Calculations on In substituting for Zn in a sheet of SnZnS2 (1 in 8) with DFT (PBEsol) yield a net magnetic moment of the simulation cell (spin only) of 1 μ_B and a largest local magnetic moment (spin contribution) of 0.132 μ_B.

With DFT (r2SCAN), we obtain for ordered Sr₀.₅Ca₀.₅AgAs (112̄0) (P3̄m1, no. 164) (film thickness 8.9 Å) an EA of 3.29 eV.